Calculated properties

At the r2SCAN level, hexagonal MnPtGa shows a density of 11.75 g/cm³, an energy above competing phases of -38 meV/atom, a cohesive energy of 4.57 eV/atom and a states at Fermi level of 0.30 per eV per atom.
At the r2SCAN+rVV10 level, Hf4N5 [I4/m, No. 87] shows a density of 11.62 g/cm³, a cohesive energy of 7.56 eV/atom and a states at Fermi level of 0.16 per eV per atom.
According to PBEsol, Y5S4 [I4/m, No. 87] has a density of 4.78 g/cm³, an energy above competing phases of 14 meV/atom and a states at Fermi level of 0.52 per eV per atom.
According to r2SCAN, Mg16Co15PtGe16 [I-42m, No. 121] has a density of 5.92 g/cm³, an energy above competing phases of 12 meV/atom, a cohesive energy of 3.69 eV/atom and a states at Fermi level of 0.40 per eV per atom.
According to r2SCAN, YW15C16 [Fmm2, No. 42] has a density of 14.76 g/cm³, an energy above competing phases of 148 meV/atom, a cohesive energy of 7.73 eV/atom and a states at Fermi level of 0.26 per eV per atom.
According to r2SCAN, Ag3In3Al [R-3, No. 148] has a density of 7.58 g/cm³, an energy above competing phases of 87 meV/atom, a cohesive energy of 2.74 eV/atom and a states at Fermi level of 0.28 per eV per atom.
At the r2SCAN level, Zr2MoIn [Fm-3m, No. 225] shows a density of 8.03 g/cm³, an energy above competing phases of 103 meV/atom, a cohesive energy of 5.04 eV/atom and a states at Fermi level of 0.57 per eV per atom.
At the r2SCAN level, LaGaSe2 [P2_1/m, No. 11] shows a density of 6.08 g/cm³, an energy above competing phases of 69 meV/atom and a cohesive energy of 4.53 eV/atom.
At the r2SCAN level, Ir2ZnSi [Fm-3m, No. 225] shows a density of 15.15 g/cm³, an energy above competing phases of 103 meV/atom, a cohesive energy of 5.53 eV/atom and a states at Fermi level of 0.31 per eV per atom.
At the r2SCAN+rVV10 level, TlAc4Te3 [I4/mmm] shows a density of 8.18 g/cm³, an energy above competing phases of -11 meV/atom, a cohesive energy of 4.66 eV/atom and a states at Fermi level of 0.31 per eV per atom.
At the r2SCAN level, Y3BiTe2 [C2/m, No. 12] shows a density of 6.73 g/cm³, an energy above competing phases of 14 meV/atom, a cohesive energy of 4.60 eV/atom and a states at Fermi level of 0.51 per eV per atom.
According to r2SCAN, Sc2W3Al2Si2 [Pnma, No. 62] has a density of 8.53 g/cm³, a cohesive energy of 5.80 eV/atom and a states at Fermi level of 0.201 per eV per atom.